DFT results

SevenNet-l3i5 (machine-learned potential) gives monoclinic K$_{2}$Na$_{2}$Ag$_{2}$SbBi (space group Pm) an aggregate shear-wave velocity V$_{S}$ of 1.129 km/s and a θ$_{D}$ from the mean sound velocity of 119.2 K.
optB88-vdW gives the (100) surface of Fe2IrRh6 (space group C2/m) (12.4 Å film) a magnetic moment of 0.65 μ_B/atom.
TM predicts that triclinic InPS$_{3}$Se (space group P1) (remark: doubtful: it includes the strain energy of another functional's geometry) has a ΔH$_{f}$ of -0.40 eV/atom.
r2SCAN meta-GGA gives the orthorhombic Sc$_{7}$Ge$_{2}$Te$_{2}$(010) surface (space group Imm2) (6.9 Å film) an E$_{vac}$ − E$_{F}$ of 3.94 eV.
PET-OMAD-S (machine-learned potential) gives the orthorhombic ScHfZr$_{2}$(001) surface (space group Pnma) (12.8 Å film) a surface energy per unit area of 1.78 J/m².
HSE06 hybrid DFT predicts that the tetragonal RbCaSb(100) surface (space group P4/nmm) (16.0 Å film) has a conduction band minimum below the vacuum level of 2.11 eV.
HSE06 hybrid DFT predicts that the neutral cobalt vacancy (6-fold site) in cubic Ti$_{4}$Co$_{7}$Ge$_{6}$ (space group Im-3m) (34-atom cell) has a density of electronic states g(E) within roughly 0.4 eV on either side of the Fermi level of 0.506 states/eV per atom.
GGA-PBEsol predicts that bismuth at the silicon position (14-fold site) in orthorhombic Ti$_{2}$NbSi$_{6}$ (space group C222) (1 in 24) has a density of electronic states g(E) within roughly 0.4 eV on either side of the Fermi level of 0.320 states/eV per atom.
SOGGA gives the neutral vanadium vacancy (site 4 of 5) in monoclinic V$_{11}$Ir (space group C2/m) (24-atom cell) a density of electronic states g(E) within roughly 0.4 eV on either side of the Fermi level of 1.303 states/eV per atom.
DFT-LDA gives a free-standing 2D crystal of monoclinic Hf$_{4}$ZrSe$_{10}$ (space group C2/m) (1 layer) a conduction band minimum below the vacuum level of 5.28 eV.
TM predicts that the neutral hafnium vacancy (site 2 of 5) in tetragonal Hf$_{12}$In$_{3}$Ga (space group P4/mmm) (32-atom cell) has a density of electronic states g(E) within roughly 0.4 eV on either side of the Fermi level of 0.878 states/eV per atom.
HSE06 hybrid DFT gives Ga substituting for Pt in Ti2RhPtCu2Al2 (space group P-4m2) (1 in 4) a substitutional energy of 1.83 eV.
GFN1-xTB (tight binding) predicts that neutral hydrogen at an interstitial site in tetragonal Ge$_{4}$Si$_{3}$ (space group I-4m2) (28-atom cell) has a calculated energy separation between the highest filled and lowest empty states of 0.000 eV.
MS1 predicts that cubic HfAgCuIn (space group F-43m) has a density of electronic states g(E) within roughly 0.2 eV on either side of the Fermi level of 0.332 states/eV per atom and a ⟨v$_{F}$⟩ of 7.367 10⁵ m/s.
HSE06 hybrid DFT gives arsenic at the sulfur position in tetragonal UOS (space group P4/nmm) (1 in 8) (remark: doubtful: it includes the strain energy of another functional's geometry) a substitutional energy of 3.21 eV.
r2SCAN meta-GGA predicts that arsenic at the tin position in trigonal TaSn$_{2}$ (space group P3$_{2}$12) (1 in 18) has a substitutional energy of -0.15 eV.
WC gives molybdenum at the manganese position in tetragonal MnAu$_{4}$Ag (space group P4/mmm) (1 in 4) (remark: not the ground state) a density of electronic states g(E) within roughly 0.4 eV on either side of the Fermi level of 0.518 states/eV per atom, a spin polarisation in the vicinity of the Fermi level of -5.71 %, a total magnetization of the cell of 13.28 Bohr magnetons and a maximum local spin moment of 4.065 Bohr magnetons.
BEEF-vdW predicts that a thin film exposing the (100) face of LaZn$_{2}$GaAl (about 10 Å thick ({100} on the underlying tetragonal axes), with Pb for the outermost Al) has an E$_{vac}$ − E$_{F}$ of 4.00 eV.
Stillinger-Weber (force field) predicts that trigonal CdZn$_{3}$Se$_{3}$Te (space group P3m1) has a bulk modulus B$_{0}$ of 67 GPa.
HSE06 hybrid DFT gives monoclinic Y$_{4}$CNSe$_{2}$ (space group P2/m) a density of electronic states g(E) within roughly 0.4 eV on either side of the Fermi level of 0.221 states/eV per atom.
OFR2 predicts that monoclinic HfMoSn$_{2}$Se$_{8}$ (space group C2/m) (remark: not the ground state) has a magnetic moment of 0.15 μ_B/atom.
rMS-RPBEl predicts that antimony at the sulfur position in chalcopyrite CuGaS$_{2}$ (1 in 16) (remark: doubtful: it includes the strain energy of another functional's geometry) has a substitutional energy of 1.93 eV.
DFT-LDA gives the tetragonal CaCo$_{2}$As$_{2}$(100) surface (space group P4/nmm) (6.1 Å film) (remark: doubtful: it includes the strain energy of another functional's geometry) a surface energy per unit area of 1.33 J/m².
r2SCAN+SOC predicts that the neutral magnesium vacancy in tetragonal MgY$_{3}$Ag$_{4}$ (space group P4/mmm) (32-atom cell) has a density of electronic states g(E) within roughly 0.4 eV on either side of the Fermi level of 0.695 states/eV per atom.
GGA-PBEsol predicts that the (001) surface of BaCu2HfSe4 (space group I222) (4.2 Å film) has a conduction band minimum below the vacuum level of 3.23 eV.
r2SCAN meta-GGA predicts that orthorhombic Ag$_{2}$TeS (space group Cmc2$_{1}$) has a density of electronic states g(E) within roughly 0.4 eV on either side of the Fermi level of 0.110 states/eV per atom.
GGA-PBEsol predicts that a neutral nickel-on-aluminum antisite (next to 6 Al, 2 Cu, 2 Ni and 4 Pt) in orthorhombic Pt$_{2}$Ni$_{3}$CuAl$_{6}$ (space group Amm2) (24-atom cell, from the pure elements) has a defect formation enthalpy ΔH$_{f}$ of 0.79 eV.
PET-OMat-S (machine-learned potential) predicts that a neutral Te vacancy (site 2 of 3) in W2Mo2S5Te3 (space group P3m1) (48-atom cell, from the pure elements) (remark: doubtful: it includes the strain energy of another functional's geometry) has a defect formation enthalpy ΔH$_{f}$ of 1.70 eV.
GGA-PBEsol predicts that rhombohedral MgZn$_{4}$S$_{3}$Te$_{2}$ (space group R3m) has a ΔH$_{f}$ of -0.64 eV/atom.
r2SCAN meta-GGA predicts that a neutral lanthanum-on-zinc antisite (14-fold site) in tetragonal La$_{4}$PtZn$_{3}$ (space group P4/mmm) (32-atom cell, from the pure elements) has a defect formation enthalpy ΔH$_{f}$ of 1.16 eV.
GGA-PBEsol predicts that boron at the silicon position (site 3 of 4) in tetragonal SnSi$_{7}$Ge$_{8}$ (space group P-4m2) (1 in 14) has a substitutional energy of 0.80 eV.
r2SCAN meta-GGA predicts that the (010) surface of Sc2SbBi (space group Pbcm) (7.2 Å film) has an E$_{vac}$ − E$_{F}$ of 4.64 eV.